A C atom (bonded to 3 H and Si; one of 3 alike) of intact adsorbed SiMe3(NMe2) on clean monoclinic HfO2(001) surface (coverage 0.95 per nm²) was studied in r2SCAN on r2SCAN+rVV10 geometries (remark: the surface is metastable, as it has a lower form; a bond of the surface opens), where its C Bader charge (ground state) equals -0.67 e, its atoms-in-molecules (AIM) charge on C with the core vacancy present and its charge counted equals -1.43 e, its adsorbate Bader electron gain in the core-hole state (overstates charge transfer) equals 0.11 and its CLS_max − CLS_min for C 1s over like atoms (initial state) equals 0.16 eV.

A C atom (in C10H9Co2O4; bonded to C, and to 3 Ir of the surface) of reacted dicobalt hexacarbonyl tert-butylacetylene (split into C10H9Co2O4 (on Ir), 2 × CO (on Ir) and H (on Ir)) on adsorbate-free Ir(111) (coverage 0.63 per nm²) was studied in r2SCAN on r2SCAN+rVV10 geometries (remark: other products may be lower), where its C Bader charge (ground state) equals -0.44 e, its atoms-in-molecules (AIM) charge on C with the core vacancy present and its charge counted equals -1.06 e and its adsorbate Bader electron gain in the core-hole state (overstates charge transfer) equals 1.24.

A C atom (bonded to 3 H and N; one of 10 alike) of intact adsorbed Ta(NMe2)5 on distorted form of the adsorbate-free c-TaN(100) surface (coverage 0.65 per nm²) was studied in r2SCAN on r2SCAN+rVV10 geometries (remark: the thin slab distorts; the surface is metastable, as it has a lower form; partly dissociated, with a bond stretched by over 18%), where its C Bader charge (ground state) equals 0.31 e, its atoms-in-molecules (AIM) charge on C with the core vacancy present and its charge counted equals -0.80 e, its adsorbate Bader electron gain in the core-hole state (overstates charge transfer) equals 0.53 and its CLS_max − CLS_min for C 1s over like atoms (initial state) equals 0.53 eV.

A C atom (in C2H4; bonded to 2 H and C, and to C of the surface) of reacted C2H4 (turned into C3H7 (with CH3 from the slab, on Si)) on Si(111), with one CH3 on each top Si atom (coverage 0.87 per nm²) was studied in r2SCAN on r2SCAN+rVV10 geometries (remark: other products may be lower), where its C Bader charge (ground state) equals 0.05 e, its atoms-in-molecules (AIM) charge on C with the core vacancy present and its charge counted equals -1.08 e and its adsorbate Bader electron gain in the core-hole state (overstates charge transfer) equals 0.75.